DFT results

At the GGA-PBEsol level, CuGaO2 [C2] shows a ΔH_f of -1.25 eV/atom.

According to LDA, ScAsTe [No. 129] has a ΔH_f of -1.07 eV/atom.